Calculated properties

Interstitial H (charge 0; as H on metal; nearest metals Zn at 1.7 Å, Ga at 2.1 Å, Ga at 2.6 Å, In at 2.9 Å and In at 3.3 Å) in InGaZnO4 quenched into the amorphous state at 3 K ps⁻¹ was studied in HSE06 on r2SCAN geometries (remark: not checked against measurements; a learned potential made the glass; the structure isn't a minimum in HSE06; this form is never the stable one in HSE06), where its rms EPR linewidth ΔB_rms (whole pattern, In, Ga and H hyperfine structure) equals 17.5 mT, its standard deviation of the full EPR spectrum due to In, Ga and H hyperfine splittings excluding the largest-contributing nucleus equals 6.9 mT and its spin-density participation ratio normalised to a cell of about 170 atoms equals 0.037.